| Formula | Case | Functional | Remark | Result |
|---|---|---|---|---|
| aqueous Ge-O scission with HCl as the etching species (Ge(OH)<sub>3</sub>-OGeH<sub>3</sub> cluster for GeO<sub>2</sub>) | reactants plus 3 explicit H2O, preformed etchant complex conc. 1 M, associative mechanism | ωB97M-V/SMD//B3LYP-D4 | this method missed its lab check; the change with temperature is unreliable | activation free energy at 80 °C (largest rise from the reactants or any earlier minimum) 35.7 kJ/mol; per-bond log10 TST rate (rate in s⁻¹) for 1 M preassociated etchant at T = 80 °C 7.6 |
| gas-phase transition state leading from HN(CH<sub>3</sub>)<sub>2</sub> + Si(OCH<sub>3</sub>)(OSiH<sub>3</sub>)<sub>3</sub> to Si(OH)(OSiH<sub>3</sub>)<sub>3</sub> + N(CH<sub>3</sub>)<sub>3</sub> | singlet path; second reactant: a molecular model of a methoxy group; surface modeled: silica | ωB97X-D3(BJ) | - | imaginary frequency magnitude 683 cm⁻¹; Hirshfeld charge of the first reactant fragment 0.26 e |
| gas-phase reaction ScCp2(hmds) → ScCp2 + hmds | hmds: bis(trimethylsilyl)amido | a collision-limit estimate on PBE0-D3(BJ) | not checked against measurements | log10(k∞,max/s⁻¹) at 200 °C -21.9; log10(k∞,max/s⁻¹) at 300 °C -14.2; log10(k∞,max/s⁻¹) at 400 °C -8.9 |
| the aqueous cleavage of the Si-O bond of Si(OSiH3)2(OCH3)-OSiH3 (a cluster model of SiO2) by HF2⁻ | 3 further explicit waters, etchant at 1 mol/L, associative path | LC-ωPBE-D3(BJ)/SMD//B3LYP-D4 | this method missed its lab check; the change with temperature is unreliable | log10 of the Eyring rate constant per bond (s⁻¹) at 80 °C and 1 M etchant 1.2 |